Computed values

(10-10) HfMnSb2 surface in P-3m1, no. 164, thickness t = 10.3 Å by HSE06 hybrid DFT → magnetic moment per atom 1.09 μB per atom
GePrRu in P4/nmm, no. 129 by HSE03 → magnetic moment per atom 0.79 μB per atom
Pt4Au, (101) film, about 10 Å thick ({531} on the underlying cubic axes), with Ni for the outermost Pt by r2SCAN meta-GGA → magnetic moment per atom 0.31 μB per atom
(110) GaMn2Mo surface in Fm-3m, no. 225, thickness t = 6.2 Å by BEEF-vdW (remark: doubtful) → magnetic moment per atom 1.31 μB per atom